Simulation summary

When the (001) facet of AuSn in P21/m (Au termination above Sn) is calculated with r2SCAN, the outward displacement of the outermost Au atoms relative to the slab centre is -0.11 Å. We ran HSE06 on the (110) facet of ordered Mg0.5Cd0.5Te in Pmn21 (MgCdTe2 termination above MgCdTe2, from the bulk band edges) and found that its electron affinity is 3.7 eV. When the (31-1) facet of InVF4 in C2/c (F termination above F and F, from the bulk band edges) is calculated with HSE06, the VBM depth below vacuum is 5.4 eV. We ran PBE0 on an oxygen divacancy (V(O)–V(O)) in Si2N2O in Cmc21 (remark: v_O–v_O(+4) may not be converged) and found that its (2+/4+) defect level above the top of the valence band is 0.79 eV. We ran r2SCAN on the (111) surface of C15 HfCo2 in Fd-3m (ending in Hf over Co and, on the other side, ending in 3 Co over Hf) and found that its mean surface excess energy per unit area is 2.70 J m⁻² and its average isotropic surface stress (positive = tensile) is 1.6 N/m. When the (0001) surface of MgRu2O6 in P321 (ending in 6 O (out of 9 O) over Mg2Ru3) is calculated with r2SCAN, the electron work function is 6.8 eV. When Li replacing Zn (Li(Zn)) in AgZn2GaO4 in I-42m (chemical potentials set by the host's decomposition products) is calculated with r²SCAN with HSE06 band edges, the defect formation energy at mid-gap is 0.60 eV. We ran r2SCAN on a dilute Cu solute in Nb3B4 in Immm (remark: it replaces B; with a chemical potential of -0.75 eV for the replaced atom) and found that its solution enthalpy referenced to the pure solute element is 1.33 eV.